Within PBEsol, Co12WNbTa2 (space group I4/mmm) is found to have an atomic volume of 11.4 Å^3/atom.

ordered Al0.75In0.25N (space group Pmmm) was studied in PET-OMAD-S (machine-learned potential), where its atomic volume equals 9.5 Å^3/atom.

Within SevenNet-l3i5 (machine-learned potential), Nb2WVO8 (space group Cmm2) (remark: not the ground state; doubtful: it relaxed to a cell whose proportions differ from the given one's by over 8%) is found to have an atomic volume of 12.2 Å^3/atom.

Within PBEsol, IrCS4(010) surface (space group P21/c) (11.3 Å thick) is found to have an electronic DOS in a window of about ±0.2 eV centered on the Fermi energy of 0.229 states/eV per atom.

Cd3Se2Te(110) surface (space group Cmc21) (8.7 Å thick) was studied in r2SCAN, where its CBM depth below vacuum equals 4.00 eV.

The neutral H_{i} defect in t-selenium (supercell size: 27 atoms, reference: pure elements) was studied in r2SCAN+D4 (remark: doubtful: it includes the strain energy of another functional's geometry), where its energy of formation equals 1.10 eV.

Zr2Hf2CN3 (space group P-3m1) was studied in LDA (remark: doubtful: it includes the strain energy of another functional's geometry), where its formation energy from the elements equals -2.00 eV atom⁻¹.

A neutral Zr vacancy (site 1 of 2) in HfZr3O8 (space group P-42m) (24-atom cell, from the pure elements) was studied in LDA (remark: doubtful: it includes the strain energy of another functional's geometry), where its energy of formation equals 17.59 eV.

Within r2SCAN, a free-standing 2D crystal of ordered PbTe0.25Se0.75 (remark: doubtful: it includes the strain energy of another functional's geometry) is found to have a formation energy from the elements of -0.50 eV atom⁻¹.

AlIn5AsNSb4 (space group Pm) was studied in r2SCAN, where its formation energy referenced to the Pm phases of In5AlAs2Sb4 and In5AlN2Sb4 equals 19.61 meV/atom.

TaWTe4 (space group P-6m2) was studied in rev-vdW-DF2, where its electronic DOS in a window of about ±0.4 eV centered on the Fermi energy equals 0.445 states/eV per atom, its arithmetic mean of the Voigt and Reuss shear moduli equals 27.64 GPa, its Hill-averaged Young's modulus equals 67.06 GPa, its C11 equals 116.2 GPa, its C12 equals 33.23 GPa and its C13 equals 12.85 GPa.

The neutral Vac_{N} defect (next to 4 Ti and 2 Zr) in ordered Ti0.5Zr0.5N (space group P4/mmm) (supercell size: 32 atoms, reference: pure elements) was studied in PBEsol, where its energy of formation equals 2.83 eV.